DD-r²SCAN predicts that a F-for-O substitution paired with a missing O atom in ferroelectric orthorhombic HfO2 (lowest-energy configuration for each charge state) (remark: not checked against measurements) has a P_min (q = +1, EF at VBM), lowest principal value of the elastic dipole tensor Pij (P > 0 for expansion) of -6.4 eV, a median eigenvalue of Pij for q = +1 and EF = Ev (positive = lattice expansion) of -3.2 eV and a P_max(q = +1, EF = E_VBM), largest eigenvalue of the elastic dipole tensor (positive = expansion) of 2.2 eV.